DFT results

1. hydroxylated α-Al2O3(0001) (15.3 bridging OH/nm²), ordered monolayer of the aminosilane C10H17NSi (O-H* + R-SiMe2(NMe2) → O-SiMe2R* + HNMe2, R = phenyl), coverage 3.41 molecules nm⁻², 2 per surface cell: BEEF-vdW on rev-vdW-DF2 geometries (remark: not checked against measurements; includes a rearrangement of the surface) ΔE_rxn per molecule (vs uncoated surface + gas, negative if favourable) 1.32 eV
2. bare Cu(100) surface, ordered monolayer of the alkyne C20H38 (R-C≡CH → RCC* + ½ H2, R = octadecyl), coverage 3.94 molecules nm⁻², 1 per surface cell: BEEF-vdW on rev-vdW-DF2 geometries (remark: not checked against measurements) ΔE_rxn per molecule (vs uncoated surface + gas, negative if favourable) -1.73 eV, bare-substrate work function 4.73 eV
3. HfO2(001) (monoclinic, clean surface), ordered monolayer of the sulfonic acid C12H26O3S (R-SO3H → RSO3* + H*, R = dodecyl, H* on a surface anion), coverage 2.53 molecules nm⁻², 2 per surface cell: BEEF-vdW on rev-vdW-DF2 geometries (remark: not checked against measurements; includes a rearrangement of the surface) ΔE_rxn per molecule (vs uncoated surface + gas, negative if favourable) -3.20 eV
4. bare W(110) surface, ordered monolayer of the phosphonic acid C8H19O3P (R-PO(OH)2 → RPO3* + H2, R = octyl), coverage 4.72 molecules nm⁻², 1 per surface cell: r2SCAN+rVV10 on rev-vdW-DF2 geometries (remark: not checked against measurements) ΔE_rxn per molecule (vs uncoated surface + gas, negative if favourable) -4.19 eV, bare-substrate work function 5.02 eV